Computed values

BaSr5O6 in C2/m
functional: DFT (r2SCAN)
volume: 18 Å³/atom

half-Heusler ZrIrAs
functional: DFT (r2SCAN)
bulk modulus: 170 GPa

Mg2Zn7Sn2TeO16 in C2221, no. 20, Li substituting for Zn
functional: r²SCAN, against HSE06's band edges
defect's acceptor level, above the valence-band top: 1.21 eV
defect's deepest level, from the nearer band edge: 1.21 eV

rock-salt VC in Fm-3m, no. 225
functional: DFT (r2SCAN)
density: 5.87 g/cm³
cohesive energy: 6.68 eV/atom
states at Fermi level: 0.537 per eV per atom
expt.: density = 5.8 g/cm³ (NaCl type, X-ray density), cohesive energy = 338 kcal/mol

Cr4C3 in Pm-3m
functional: DFT (r2SCAN)
formation energy: 0.2 eV/atom

Ru8Te13S3 in R3
functional: r²SCAN+rVV10
calculated band gap: 0.3 eV

Ti3CN in P3112
functional: DFT (r2SCAN)
energy above competing phases: 39 meV/atom
states at Fermi level: 0.49 per eV per atom

Mg2ZnCrN4 in I-42m, no. 121, Li substituting for Mg
functional: r²SCAN+rVV10, against HSE06's band edges
defect's acceptor level, above the valence-band top: 0.35 eV
defect's deepest level, from the nearer band edge: 0.35 eV

Cu2B2O5 in C2/m
functional: r²SCAN+U+rVV10
formation energy: -1.8 eV/atom

EuGe2-type SrGe2
functional: r²SCAN+rVV10
density: 5.16 g/cm³
energy above competing phases: -51 meV/atom
cohesive energy: 3.95 eV/atom
states at Fermi level: 0.10 per eV per atom

Zn5TeS6 in C2/c
functional: r²SCAN+rVV10
density: 4.35 g/cm³
cohesive energy: 3.22 eV/atom

Pt8Zr33N30 in P-1, no. 2
functional: DFT (r2SCAN)
density: 9.06 g/cm³
cohesive energy: 7.05 eV/atom
states at Fermi level: 0.23 per eV per atom